Computed values

[PET-MAD-S 1.6 (machine-learned potential)] AuScAg2 in Fm-3m, constrained to the AuScZn2 lattice (remark: without LO-TO splitting): highest optical phonon frequency at Γ = 242 cm⁻¹
[PBE+U] EuPdTl in Pnma: computed E_CBM − E_VBM over the mesh k-points only (may exceed the true Eg, taken as 0 if below 0.1 eV) = 0.00 eV